1. amorphous InGaZnO4 of low density (5.24 g/cm³), In atom (bonded to 4 O; to 5 O without the defect; 2.19 Å from the defect) at an O vacancy (charge 0; the missing O was bonded to 2 In and 2 Zn; nearest metals In at 1.8 Å, In at 2.2 Å, Zn at 2.5 Å and Zn at 2.6 Å): DFT-r2SCAN (remark: such values missed their lab check, which had only other elements; a learned potential made the glass) indium-115 quadrupolar coupling C_Q -152 MHz, quadrupolar asymmetry 0.89